Calculated properties

HSE06 fit to orders, Monte Carlo run on orthorhombic BaFe2O4 (space group Cmc2_1, No. 36), transition: Néel finished: Néel point from a fit to magnetic orders with the HSE06 hybrid functional = 715 K; vs expt.: Néel temperature = 880 K (orthorhombic)
diffusion Monte Carlo on cohesion (with LDA's fixed nodes) run on Sr2Mg(CO3)3 (space group P31c) finished: DMC cohesive energy = 5.83 eV/atom
DFT-HSE06 run on cubic CaCu3Ti4O12 (space group Im-3, No. 204) finished: formation energy from the elements = -2.47 eV/atom
DFT-r2SCAN run on Ti3Zn2O (space group P4132), (211) surface finished: work function φ = 3.66 eV